Simulation summary

Mg replacing Ga near the interface of Si₃N₄ on the polar GaN surfaces, 5.9 Å into the GaN from interface 1, the Ga face, (0001), of GaN against Si3N4
functional: HSE06
remark: one site in one model; shallow levels aren't counted
lowest-energy charge state over the entire GaN bandgap: -1 e